Calculated properties

| formula | space group | method | G_Hill [GPa] | Hill Young's modulus EH [GPa] | highest zone-center phonon frequency of the computed cell [cm⁻¹] | ΔE_mix vs. Cm MgCdZnSe3 and Cm MgCdZnS3 [meV atom⁻¹] | isotropic Poisson ratio (VRH) | polycrystalline P-wave velocity [km/s] |
|---|---|---|---|---|---|---|---|---|
| triclinic Zn2Cd2Mg2Se3S3 | P1, triclinic | SevenNet-l3i5 (machine-learned potential) | 16.67 | 45.12 | 327.1 | 2.495 | 0.353 | 4.235 |